harmonic transition-state theory on RPBE//rev-vdW-DF2 gives the reaction BO* → B* + O* on Ru(0001) a log10 of the forward rate constant in s⁻¹ (200 °C) of -9.2, a log10 of the forward rate constant in s⁻¹ (300 °C) of -5.5, a log10 of the forward rate constant in s⁻¹ (400 °C) of -2.8 and a log10 of the backward rate constant in s⁻¹ (300 °C, per site at unit coverages) of 0.7.

harmonic transition-state theory on RPBE//rev-vdW-DF2 predicts that the reaction Al(acac)Cl2* → AlCl2* + acac* on Al-terminated θ-CuAl2(001) (acac: acetylacetonate) (remark: an adsorbate has partly split; DFT didn't follow the whole path) has a log10 of the forward rate constant in s⁻¹ (200 °C) of 2.9, a log10 of the forward rate constant in s⁻¹ (300 °C) of 4.8 and a log10 of the forward rate constant in s⁻¹ (400 °C) of 6.1.

harmonic transition-state theory on r2SCAN+rVV10//rev-vdW-DF2 predicts that the reaction Rh(EtCp)(cod)* + O* → Rh(cod)* + cyclo[C(CH2CH3)(O)CHCHCHCH]* on Rh(111) (cod: 1,5-cyclooctadiene) (remark: the same calculation in rev-vdW-DF2 missed its lab check on barriers; the path may rise further; only an estimate, as no saddle converged; the slab's lower magnetic state isn't used) has a log10 of the forward rate constant in s⁻¹ (200 °C, per site at unit coverages) of 5.3, a log10 of the forward rate constant in s⁻¹ (300 °C, per site at unit coverages) of 6.6, a log10 of the forward rate constant in s⁻¹ (400 °C, per site at unit coverages) of 7.4 and a log10 of the backward rate constant in s⁻¹ (300 °C, per site at unit coverages) of -2.9.

harmonic transition-state theory on r2SCAN+rVV10//rev-vdW-DF2 predicts that the surface step Rh(C2H5)(CO)2* + H* → Rh(CO)2* + C2H6* on the Al/Rh-terminated (110) face of RhAl (remark: the same calculation in rev-vdW-DF2 missed its lab check on barriers) has a log10 of the forward rate constant in s⁻¹ (200 °C, per site at unit coverages) of 6.6, a log10 of the forward rate constant in s⁻¹ (300 °C, per site at unit coverages) of 7.7, a log10 of the forward rate constant in s⁻¹ (400 °C, per site at unit coverages) of 8.5 and a log10 of the backward rate constant in s⁻¹ (300 °C, per site at unit coverages) of 2.4.

harmonic transition-state theory on rev-vdW-DF2 predicts that decomposition of adsorbed Al(C2H5)Cl2 to adsorbed AlCl2 and adsorbed C2H5 on Al/Sc-terminated Al3Sc(111) (remark: this method missed its lab check on barriers) has a log10 of the forward rate constant in s⁻¹ (200 °C) of 3.3, a log10 of the forward rate constant in s⁻¹ (300 °C) of 4.8, a log10 of the forward rate constant in s⁻¹ (400 °C) of 5.9, a log10 of the backward rate constant in s⁻¹ (300 °C, per site at unit coverages) of 7.0 and a log10 of the reaction probability per collision from the gas (300 °C) of 0.0.

harmonic transition-state theory on optB88-vdW//rev-vdW-DF2 gives the elementary step SiCl3F* → SiCl3* + F* on the Si-terminated (011) surface of MnP-type RhSi (axes b < a < c) (remark: the same calculation in rev-vdW-DF2 missed its lab check on barriers; further bonds break past the saddle) a log10 of the forward rate constant in s⁻¹ (200 °C) of 2.6, a log10 of the forward rate constant in s⁻¹ (300 °C) of 4.3, a log10 of the forward rate constant in s⁻¹ (400 °C) of 5.5, a log10 of the backward rate constant in s⁻¹ (300 °C, per site at unit coverages) of -5.0 and a log10 of the reaction probability per collision from the gas (300 °C) of -7.5.

harmonic transition-state theory on r2SCAN+rVV10//rev-vdW-DF2 gives SiF2* → SiF* + F* on Mo(110) already carrying 14.3 × 10¹⁴ Si adatoms/cm² (simulation cell of 1.12 nm² in the surface plane) (remark: the same calculation in rev-vdW-DF2 missed its lab check on clean surfaces' barriers; the saddle has no imaginary mode on a rigid slab) a log10 of the forward rate constant in s⁻¹ (200 °C) of 4.4, a log10 of the forward rate constant in s⁻¹ (300 °C) of 5.8, a log10 of the forward rate constant in s⁻¹ (400 °C) of 6.8, a log10 of the backward rate constant in s⁻¹ (300 °C, per site at unit coverages) of 5.6 and a log10 of the reaction probability per collision from the gas (300 °C) of 0.0.

harmonic transition-state theory on optB88-vdW//rev-vdW-DF2 gives the reaction Ti(CH3)2Cp2* + H* → Ti(CH3)2(Cp)* + CpH* on Al-terminated Al3Ti(110) (remark: the same calculation in rev-vdW-DF2 missed its lab check on barriers; only an estimate, as no saddle converged) a log10 of the forward rate constant in s⁻¹ (200 °C, per site at unit coverages) of -6.5, a log10 of the forward rate constant in s⁻¹ (300 °C, per site at unit coverages) of -3.0, a log10 of the forward rate constant in s⁻¹ (400 °C, per site at unit coverages) of -0.5 and a log10 of the backward rate constant in s⁻¹ (300 °C, per site at unit coverages) of -3.8.

harmonic transition-state theory on RPBE//rev-vdW-DF2 gives the surface reaction CHC(ads) → CH(ads) + C(ads) on Ni-terminated δ-Ni2Si(100) (indexed with b < a < c) a log10 of the forward rate constant in s⁻¹ (200 °C) of -8.4, a log10 of the forward rate constant in s⁻¹ (300 °C) of -4.8, a log10 of the forward rate constant in s⁻¹ (400 °C) of -2.2 and a log10 of the backward rate constant in s⁻¹ (300 °C, per site at unit coverages) of 4.9.

harmonic transition-state theory on r2SCAN+rVV10//rev-vdW-DF2 gives the reaction CH3CH* → CH3C* + H* on Pt(111) (remark: the same calculation in rev-vdW-DF2 missed its lab check on barriers) a log10 of the forward rate constant in s⁻¹ (200 °C) of 12.2, a log10 of the forward rate constant in s⁻¹ (300 °C) of 12.3, a log10 of the forward rate constant in s⁻¹ (400 °C) of 12.4 and a log10 of the backward rate constant in s⁻¹ (300 °C, per site at unit coverages) of 2.8.

harmonic transition-state theory on RPBE//rev-vdW-DF2 gives the reaction CpH* → (Cp)* + H* on Sc/Si-terminated ScSi(010) (axes c < a < b) a log10 of the forward rate constant in s⁻¹ (200 °C) of 12.1, a log10 of the forward rate constant in s⁻¹ (300 °C) of 12.3, a log10 of the forward rate constant in s⁻¹ (400 °C) of 12.4, a log10 of the backward rate constant in s⁻¹ (300 °C, per site at unit coverages) of 1.5 and a log10 of the reaction probability per collision from the gas (300 °C) of -1.9.

harmonic transition-state theory on RPBE//rev-vdW-DF2 gives the reaction SiClOH* → OH* + SiCl* on Mo/Si-terminated tetragonal MoSi2(110) a log10 of the forward rate constant in s⁻¹ (200 °C) of 0.6, a log10 of the forward rate constant in s⁻¹ (300 °C) of 2.5, a log10 of the forward rate constant in s⁻¹ (400 °C) of 3.9 and a log10 of the backward rate constant in s⁻¹ (300 °C, per site at unit coverages) of 5.6.

harmonic transition-state theory on r2SCAN+rVV10//rev-vdW-DF2 gives Ir–hfac bond cleavage on Ir(111) (Ir(hfac)(CO)2* → Ir(CO)2* + hfac*) (hfac: hexafluoroacetylacetonate) (remark: the same calculation in rev-vdW-DF2 missed its lab check on barriers; DFT didn't follow the whole path) a log10 of the forward rate constant in s⁻¹ (200 °C) of 4.6, a log10 of the forward rate constant in s⁻¹ (300 °C) of 6.1, a log10 of the forward rate constant in s⁻¹ (400 °C) of 7.2, a log10 of the backward rate constant in s⁻¹ (300 °C, per site at unit coverages) of 6.1 and a log10 of the reaction probability per collision from the gas (300 °C) of 0.0.

harmonic transition-state theory on optB88-vdW//rev-vdW-DF2 gives the reaction CH2CHCH* → CH2CHC* + H* on Co/Si-terminated CoSi(100) (remark: the same calculation in rev-vdW-DF2 missed its lab check on barriers) a log10 of the forward rate constant in s⁻¹ (200 °C) of 4.4, a log10 of the forward rate constant in s⁻¹ (300 °C) of 5.9, a log10 of the forward rate constant in s⁻¹ (400 °C) of 7.0 and a log10 of the backward rate constant in s⁻¹ (300 °C, per site at unit coverages) of 8.9.

harmonic transition-state theory on r2SCAN+rVV10//rev-vdW-DF2 gives SiBr2I2* → SiBrI2* + Br* on C49 TiSi2(021) (Si-terminated, a < c < b setting) (remark: the same calculation in rev-vdW-DF2 missed its lab check on barriers; the path may rise further; only an estimate, as no saddle converged) a log10 of the forward rate constant in s⁻¹ (200 °C) of 12.1, a log10 of the forward rate constant in s⁻¹ (300 °C) of 12.2, a log10 of the forward rate constant in s⁻¹ (400 °C) of 12.3 and a log10 of the reaction probability per collision from the gas (300 °C) of -1.0.

harmonic transition-state theory on rev-vdW-DF2 predicts that I atom transfer from adsorbed SiCl3I to the Si-terminated Mo3Si(110) surface, leaving SiCl3* (remark: this method missed its lab check on barriers; an adsorbed state has a lower form, perhaps behind a barrier; DFT didn't follow the whole path) has a log10 of the forward rate constant in s⁻¹ (200 °C) of 11.5, a log10 of the forward rate constant in s⁻¹ (300 °C) of 11.7 and a log10 of the forward rate constant in s⁻¹ (400 °C) of 11.8.